Calculated properties

At the r2SCAN level, rhombohedral (R3m) InGaZnO$_{4}$ in which 6.25% of the In is replaced by Si ([Si] = 7.7×10²⁰ cm⁻³) (Ga and Zn on separate crystal planes, periodically arranged neutral dopants, cell fixed to the undoped r2SCAN one, spin-orbit interaction omitted) (remark: not checked against measurements) shows a free-electron density normalized to the dopant density (n/N$_{dop}$) of 1.

At the HSE06 (partly with r2SCAN force constants) + T-matrix and Boltzmann transport level, a Mo-on-C substitution (MoC) in 3C-SiC (F-43m) (charge state +2, off-center Mo, free-carrier scattering neglected) (remark: the same calculation in r2SCAN missed its lab check on dopants that give free carriers; the defect's scattering is probably a little low; may not be converged in the phonon mesh; from a small supercell, whose images affect the defect strongly) shows a defect concentration for a 10% reduction in lattice thermal conductivity at room temperature of 1.4e+18 cm^-3 and a defect concentration for a 50% reduction in lattice thermal conductivity at room temperature of 2.6e+19 cm^-3.

According to r2SCAN+rVV10, aniline adsorbed on amorphous SiO2 with 4.1 F per nm² (coverage 0.69 per nm², intact) (remark: not checked against measurements; one small patch, and a learned potential made the glass; the surface is metastable, as it has a lower form) has a binding energy to the surface (negative if bound) of -0.70 eV.

According to HSE06, a Ti-on-Zr substitution (TiZr) in ZrO$_{2}$ (Pca2$_{1}$) has a nearest-neighbour Ti–O distance, charge state -2 of 2.16 Å and a titanium displacement from the lattice site in the -2 charge state of 0.07 Å.

At the r2SCAN level, a Zn atom (bonded to 4 O; 3.37 Å from the defect) at an O vacancy holding one H (charge +1; as H on metal; the missing O was bonded to 3 In and 1 Zn; nearest metals Zn at 1.9 Å, In at 2.2 Å, In at 2.6 Å, In at 2.7 Å and Zn at 2.7 Å) in In-Zn-O in the amorphous phase (In:Zn at. ratio 1:1) (remark: not checked against measurements; a learned potential made the glass; without the cell's charged background, about 0.2 eV higher per unit of positive charge; with the core hole its sign may differ) shows an initial-state Zn 1s core-level binding energy shift relative to the Zn average in the defect-free film of 0.32 eV and an initial-state Zn 1s core-level binding energy shift relative to the same atom in the defect-free structure of -0.02 eV.

At the r2SCAN level, a Ga atom (neighbours O at 1.85, 1.86 and 1.88 Å; H at 1.60 Å; nearest metal In at 2.97 Å; 1.6 Å from the defect) at an O vacancy holding one H (charge -1; as H on metal; the missing O was bonded to 1 In, 1 Ga and 1 Zn; nearest metals Ga at 2.0 Å, In at 2.1 Å, Zn at 2.4 Å, In at 3.2 Å and Zn at 3.5 Å) in In-Ga-Zn oxide (amorphous, 1:1:4 metal atomic ratio) (remark: such values missed their lab check; a learned potential made the glass; it may ionize in a larger cell; metals trap two of the electrons, and in HSE06 such forms are almost never as stable as charge +1) shows a ⁷¹Ga QCC (C_Q) of 12.8 MHz and an asymmetry parameter η of the electric field gradient tensor of 0.40.

At the r2SCAN level, an O atom (bonded to 2 In, 1 Ga and 1 Zn; 2.57 Å from the defect) at an O vacancy (charge +2; the missing O was bonded to 2 In and 1 Zn; nearest metals Zn at 2.0 Å, In at 2.0 Å, In at 2.6 Å, Ga at 3.1 Å and Ga at 3.2 Å) in InGaZnO$_{4}$ (amorphous, quench rate = 270 K/ps) (remark: not checked against measurements; a learned potential made the glass; without the cell's charged background, about 0.2 eV higher per unit of positive charge; with the core hole its sign may differ) shows an initial-state O 1s core-level binding energy shift relative to the O average in the defect-free film of 0.67 eV and an initial-state O 1s core-level binding energy shift relative to the same atom in the defect-free structure of 0.74 eV.

At the PBEsol level, polar orthorhombic (Pca21) ZrO2 with Ga on 3.12% of the cation sites and F on 1.56% of the anion sites (stress-free, one quasi-random Zr31GaO63F cell, single domain, axis 1 the long one and 3 along the polarization as counted from fluorite) (remark: not checked against measurements) shows a d33 of -2.5 pm/V, a d31 of -3.3 pm/V, a d32 of -3.0 pm/V, a d15 of -4.5 pm/V, a d24 of 10.2 pm/V and a d33,f (clamped film, along c) of -4.42 pm/V.

According to r2SCAN, Al$_{3}$Y (P6$_{3}$/mmc) (remark: not checked against measurements) has a Schottky formation energy per f.u. (isolated vacancies) of 6.63 eV, an energy to form two complementary antisites, unbound and far apart of 4.61 eV, an aluminum vacancy-interstitial pair formation energy, defects far apart of 4.96 eV and an yttrium vacancy-interstitial pair formation energy, defects far apart of 7.10 eV.

At the r2SCAN on r2SCAN+rVV10 geometries level, the reaction Al-O + HCl → Al-Cl + H-O of one molecule with one Al-O bond in amorphous Al2O3 (mean over 3 typical bonds) (remark: the same calculation in r2SCAN+rVV10 missed its lab check on reaction energies; a learned potential made the glass; the search is unsure in glasses with a metal; many such bonds gave no path; at some sites the attacked bond doesn't fully break) shows a product-state energy with the free molecule plus empty glass as the zero of energy (negative = more stable) of 2.96 eV.

At the HSE06 level, a H interstitial adjacent to a H interstitial (H$_{\mathrm{i}}$–H$_{\mathrm{i}}$) in baddeleyite-type HfO$_{2}$ (μ$_{tot}$(q = +2) = 0 μB, μ$_{tot}$(q = +1) = 1 μB) (remark: one charge is never the lowest (negative U); the pair isn't bound at some charges; the host also self-traps holes; such values missed their lab check) shows an emission bandwidth at 0 K for hole capture by a center of charge +1 of 0.54 eV.

According to r2SCAN+rVV10, MeNH2 adsorbed on bare C54-TiSi2(001) (coverage 0.64 per nm², intact) (remark: the thin slab distorts; the surface is metastable, as it has a lower form) has an energy cost of deforming the surface to its adsorbed geometry of 0.06 eV, an E(adsorbate in adsorbed geometry) − E(relaxed free adsorbate) of 0.02 eV, an interaction energy of the deformed adsorbate and surface of -1.59 eV and a nonlocal correlation contribution to the adsorption energy (dispersion) of -0.21 eV.

At the r2SCAN-D4//ωB97X-D3(BJ) level, the gas-phase dissociative electron attachment e⁻ + GaMe2(OMe) → GaMe(OMe) + CH3⁻ (remark: not checked against measurements) shows a 0 K thermochemical limit for the reaction of 3.05 eV.

At the optB88-vdW//rev-vdW-DF2 level, the dissociation step *Ru(PF$_{3}$)$_{3}$ → *Ru(PF$_{3}$)$_{2}$ + *PF$_{3}$ on the (0001) facet of Ru (remark: this method puts whole depositions too far uphill) shows a ΔE of reaction with adsorbates at infinite separation of -0.10 eV.

According to RPBE on r2SCAN geometries, an Mo atom occupying an Ru site in amorphous Ru$_{46}$W$_{28}$N$_{26}$ (avg. over sites) (remark: not checked against measurements; a learned potential made the glass; only 2 sites gave a value; sites were chosen for an easy hop of the host's atom) has a ΔE‡ for the hop into a neighboring Ru vacancy of 0.84 eV.

At the PBEsol on HSE06 geometries level, an In substitutional adjacent to a C interstitial (In$_{\mathrm{Si}}$–C$_{\mathrm{i}}$) in Si (charge 0, spin 1/2, about Cs symmetry, nucleus: Si with 1 C at 1.83 Å, 3 Si at 2.33 to 2.48 Å and 1 In at 2.74 Å, 1.83 Å from the atom with the most spin) (remark: sensitive to the k-mesh) shows a spin density integrated over the atom's Voronoi cell of 0.018 electrons.

According to rev-vdW-DF2//r2SCAN+rVV10, the reaction Ru(dmbd)(CO)3 → C9H9O3Ru* + H* (by C-H scission; Ru(dmbd)(CO)3 = tricarbonyl(2,3-dimethylbutadiene)ruthenium) on wurtzite CoO(0001) with 5.7 bridging OH per nm² (a model of native cobalt oxide) (in-plane cell area 1.40 nm²) (remark: r2SCAN+rVV10 missed its lab check on barriers; a lower path may exist; this method nearly closes the oxide's gap) has an E$_{a}$ from the adsorbed state of 0.97 eV and a ΔE$_{TS}$ (vs. separated reactants) of 0.47 eV.

According to r2SCAN+rVV10, a Zn interstitial (Zn$_{\mathrm{i}}$) in 3R-MoS$_{2}$ (remark: the spin is unsure; a lower state may be missing) has a number of unpaired electrons per defect of charge +2 of 0.0, a number of unpaired electrons per defect of charge +1 of 1, a number of unpaired electrons per defect of charge 0 of 0.0 and a μ_Zn in the PAW sphere at defect charge state q = +1 of 0.11 μB.

According to PBEsol on rescaled r2SCAN geometries, a free-standing 1.27 nm diameter [100] nanowire of Al (Fm-3m) (32 atoms per repeat, 300 K, current along the wire) (remark: not checked against measurements) has a ballistic conductance G$_{b}$ of 21.7 G₀, a ballistic electrical conductance divided by cross-section area of 1.30 ×10¹⁵ S/m², a ballistic conductance per unit area relative to bulk of 0.843 and a σ/σ$_{bulk}$ (same constant τ) of 0.583.

At the RPBE + harmonic transition-state theory on rescaled rev-vdW-DF2 geometries and vibrations level, inward diffusion of H at the Si-terminated NiSi2(111) surface (2.0 H atoms/nm², from its most stable site on the surface to that up to 2.58 Å deep, no tunneling) (remark: not checked against measurements) shows a log₁₀(k/s⁻¹) at 200 °C of -4.8, a log₁₀(k/s⁻¹) at 300 °C of -1.7 and a log₁₀(k/s⁻¹) at 400 °C of 0.5.

According to rev-vdW-DF2, AlClI$_{3}$ on Al-terminated γ-TiAl(110) (remark: a bond is so stretched that an adsorbate may be little more than its pieces) has a r$_{max}$(Al–I), adsorbate-internal bonds of 2.94 Å.

According to r2SCAN, Al in place of Co at the Σ3 (112)[1-10] symmetric tilt boundary of CaF2-structure CoSi$_{2}$ (Γ = 1/1.04 atoms/nm²) (remark: not checked against measurements; the fracture surfaces are metastable; the host has moments that may be an artifact) has a change in ideal work of separation per segregant atom, Rice-Wang thermodynamic model, segregant at its most favourable site on either fracture surface (negative if embrittling) of -2.13 eV, a change in work of separation per unit area (solute at its most stable site on either fracture surface) of -0.33 J/m² and a segregation energy at the free surface for the solute in its preferred site on either fracture surface, zero at a substitutional site in bulk CoSi$_{2}$ (negative = segregates) of -2.72 eV.

According to r2SCAN, a Zn atom (bonded to 4 O; 2.37 Å from the defect) at an O vacancy holding two H (charge +2; as one H on metal and a hydroxyl; the missing O was bonded to 1 In, 1 Ga and 2 Zn; nearest metals Zn at 1.7 Å, Ga at 2.0 Å, Zn at 2.1 Å, In at 3.0 Å and Ga at 3.4 Å) in In-Ga-Zn oxide (amorphous, 3:1:2 metal atomic ratio) (remark: such values missed their lab check; a learned potential made the glass; includes a lasting rearrangement of the glass) has a zinc-67 quadrupolar coupling C_Q of -22.2 MHz and an asymmetry parameter η of the electric field gradient tensor of 0.56.

According to HSE06, a regular Si-Si bond with added 2 H near the interface of nitrided SiO2 on Si(001) (1.2 Å from interface 1 on the Si side) (remark: one site in one model) has a spin-only total magnetic moment of the supercell, charge state 0 of 0.00 μB.